Compound & Space group & System & Method & DOS near E_F (about ±0.4 eV) [states/eV per atom] \\
\hline
TaIr₇ & #225 & neutral C interstitial, 32-atom cell & AM05 & 0.715 \\
Mo₃Ir₂Cu₃ & #155 & neutral Ir vacancy defect, 32-atom cell & r2SCAN+SOC & 0.692 \\